DFT results

Task: estimate the transition-state theory on RPBE//r²SCAN+rVV10 result for the reaction O-Ni(iPr-amd)* + H2S → O-Ni(SH)* + HiPr-amd (co-reactant's ligand exchange; following O-H* + Ni(iPr-amd)2 → O-Ni(iPr-amd)* + HiPr-amd; the grafted Ni is bonded to one O and one OH of the surface; iPr-amd = N,N'-diisopropylacetamidinato) on α-cristobalite SiO2(101) with 4.9 Q3 silanols (single Si-OH) per nm² (1.63 nm² slab cell) (remark: r2SCAN+rVV10 missed its lab check on barriers; a lower path may exist; a spin crossing wasn't calculated; the reference surface isn't in its lowest form; the reference surface relaxed to a lower form).
Answer: log10(rate/s⁻¹) per free site from the gas at 1 Torr, 100 °C -7.8, log10(rate/s⁻¹) per free site from the gas at 1 Torr, 200 °C -5.9, log10(rate/s⁻¹) per free site from the gas at 1 Torr, 300 °C -4.7, log10(rate/s⁻¹) per free site from the gas at 1 Torr, 400 °C -3.8, base-10 logarithm of the rate constant (s⁻¹) at 100 °C, with the adsorbed state as the initial state -0.5 and base-10 logarithm of the rate constant (s⁻¹) at 200 °C, with the adsorbed state as the initial state 2.3